DFT results

ordered Ta0.5Nb1.5CN (R-3m), (0001) in-plane biaxial strain of -0.8%
functional: GGA-PBE
average DOS within approximately ±0.2 eV of the Fermi level: 0.417 states/eV per atom
E(ε) − E(0): 2.408 meV per atom
half-trace of the in-plane stress tensor (compression negative): -4.298 GPa